DFT results

[DFT (LDA)] Ruddlesden-Popper-type Sr5Ti4O13 with lead substituting for 1 of the strontium atoms in 2 formula units, stress-free, space group P1, the ideal Ruddlesden-Popper cell's axes a ≤ b (remark: not checked against measurements; the cell is polar, so this may be a frozen ferroelectric's response; includes local shifts around the defects): ionic polarization from formal charges = 3.5 μC/cm²